First-principles data

We ran DFT-HSE06 on O at an interstitial site in amorphous In-Zn oxide (In:Zn = 5:1 at. ratio) (at a site where it relaxes in charge state 0 to a peroxide ion, with O–In bonds of 2.19, 2.20 and 2.64 Å on one O and 2.13 and 2.29 Å on the other) (remark: a learned potential made the glass; not checked against measurements, and a related check on crystals missed; one site in one model; includes a lasting rearrangement of the glass) and found that its charge-state transition level (0/-2) referenced to the VBM is 1.38 eV.